Calculated properties

4H-carborundum (P63mc, hexagonal), Pt_i diffusion, path: the lowest for long-range travel within one plane, charge 0 | DFT (PBEsol) (remark: not checked against measurements) | lowest principal component of the activation elastic dipole tensor, transition state minus the orientation average of the ground state (positive if the crystal expands): -9.0 eV | middle principal value of the elastic dipole difference between the transition state and the orientational average of the ground state, positive for expansion: 2.6 eV | largest principal value of the saddle-point elastic dipole tensor relative to the orientationally averaged ground-state dipole tensor (positive for lattice expansion): 11.8 eV
HfO2 (Pca21), Co migration by the interstitial mechanism, path: the lowest for long-range travel along one line, charge +3 | DFT (PBEsol) (remark: a change of spin could lower the barrier; the supercell may bias an open shell's anisotropy; not checked against measurements) | lowest principal component of the activation elastic dipole tensor, transition state minus the orientation average of the ground state (positive if the crystal expands): -9.7 eV | middle principal value of the elastic dipole difference between the transition state and the orientational average of the ground state, positive for expansion: -5.0 eV | largest principal value of the saddle-point elastic dipole tensor relative to the orientationally averaged ground-state dipole tensor (positive for lattice expansion): 10.2 eV